Computed values

We ran r2SCAN meta-GGA on an O atom (bonded to 1 In and 2 Ga at 1.80 to 2.13 Å) in amorphous InGaZnO4 of low density (5.24 g/cm³) (defect-free, quenched sample 1) (remark: such values missed their lab check; a learned potential made the glass) and found that its quadrupole coupling C_Q of ¹⁷O is 4.62 MHz and its field-gradient asymmetry η is 0.66.